Computed values

Crystal & Symmetry & Theory & Result \\
\hline
Ag$_{2}$HfB$_{2}$O$_{6}$ & C2/m & r2SCAN & EFG V$_{zz}$ (B) 2.71 ×10²¹ V/m²; η$_{Q}$(B) 0.08; magnitude of e²qQ/h at the B site 2.66 MHz; highest zero-field quadrupole resonance frequency of the B nuclei 1.33 MHz \\
IrV$_{3}$Ta$_{2}$ & P6$_{3}$/mmc & r2SCAN & ε″ (interband, 3 eV) 18; ε″ (interband, 5 eV) 16 \\
CuRhTeO6 & C2/c & r2SCAN+U & ω$_{p}$ 1.23 eV; RMS Fermi velocity 1.34 ×10⁵ m/s; ρ$_{0}$ × λ 47.5 ×10⁻¹⁶ Ω m²; minimum plasma frequency 0.87 eV; ω$_{p}$,max 1.47 eV; resistivity scaling figure of merit ρλ for the best axis 37.6 ×10⁻¹⁶ Ω m² \\
CoThGe & Cmcm & r2SCAN & reflectance at 450 nm 45 %; reflectance at 550 nm 46 %; reflectance at 633 nm 44 %; reflectance at 650 nm 46 % \\
SrV6O11 & P21/m & r2SCAN+U & valence-band effective DOS at 300 K 1.3e+20 cm^-3; energy offset ΔE to the next same-spin valence band 0.00 eV; energy spacing ΔE between the α- and β-spin valence-band tops 0.16 eV \\
AuNbTaC & R3m & r2SCAN & elastic modulus c$_{11}$ 313 GPa; elastic modulus c$_{12}$ 147 GPa; elastic modulus c$_{13}$ 168 GPa; elastic modulus c$_{33}$ 340 GPa; elastic modulus c$_{44}$ 66.9 GPa; elastic modulus c$_{14}$ 0.3 GPa \\
InPt$_{2}$La & Amm2 & r2SCAN & EFG V$_{zz}$ (La) -2.68 ×10²¹ V/m²; η$_{Q}$(La) 0.82; magnitude of e²qQ/h at the La site 13.3 MHz; highest zero-field quadrupole resonance frequency of the La nuclei 2.65 MHz; EFG V$_{zz}$ (In) -6.61 ×10²¹ V/m²; η$_{Q}$(In) 0.99 \\
PdK$_{3}$HS$_{2}$O$_{6}$Cl$_{2}$ & Cmc2$_{1}$ & r2SCAN & mean Bader atomic volume of potassium 20.7 Å³; mean Bader atomic volume of palladium 21.4 Å³; mean Bader atomic volume of hydrogen 1.1 Å³; mean Bader atomic volume of sulfur 6.9 Å³; mean Bader atomic volume of chlorine 34.0 Å³; mean Bader atomic volume of oxygen 17.7 Å³ \\